| compound | space group | system | functional | remark | result |
|---|---|---|---|---|---|
| TiBr3 | R-3 | sheet, 2 layers | HSE06 | - | net spin moment 0.2 μ_B/atom |
| Au3CuSn4 | C2/m, monoclinic | - | PET-OMAD-S (machine-learned potential) | - | formation enthalpy -0.2 eV/atom |
| NbWSi4 | C2/m, monoclinic | neutral antisite W on the Nb sublattice (W_Nb), 36-atom supercell, referenced to the pure elements | optB88-vdW | doubtful: it includes the strain energy of another functional's geometry | energy of formation 0.5 eV |
| Mg10ZnCdO12 | P-1, triclinic | - | rSCAN | doubtful: it includes the strain energy of another functional's geometry | formation enthalpy -2.7 eV/atom |
| Ta2O5(010) surface | Pmmn, orthorhombic | 19.7-Å-thick slab | HSE06@PBE | - | E_vac − E_VBM 6.8 eV |
| AlN | - | sheet | PBEsol | - | CBM depth below vacuum 2.4 eV |
| Na2SeO4 | Fddd | neutral Na interstitial, 28-atom cell | PBE+D3(BJ) | - | net spin magnetization integrated over the cell 1 μB; highest spin moment of any atom 0.328 μB |
| SnGeSSe | Pmc21, orthorhombic | two-dimensional (2D) nanosheet, N = 2 layers | PBE | doubtful | E_vac − E_VBM 4.8 eV |
| TiNbN2(11-20) surface | P3m1, trigonal | 9.6-Å-thick slab | PBE | - | surface energy σ 1.2 J/m² |
| SnGe2SeTe2 | P3m1 | B substituting for Ge (next to 6 Te), 12.5% B | PBEsol | doubtful: the moment doesn't fit the electron count, so bands are partly filled on this k-mesh | net spin magnetization integrated over the cell 0.889 μB; highest spin moment of any atom 0.079 μB |
| high-temperature clinoenstatite (MgSiO3) | - | (001)-oriented surface, 7.4-Å-thick slab | PBE | - | mean nearest-neighbour (NN) spacing 1.696 Å; extent of the slab's atomic coordinates along the surface normal 6.175 Å; shortest interatomic distance d_min 1.543 Å |
| BiSb5Se3Te6 | Cm, monoclinic | two-dimensional (2D) nanosheet, N = 2 layers | r²SCAN+rVV10 | doubtful | E_vac − E_VBM 5.0 eV |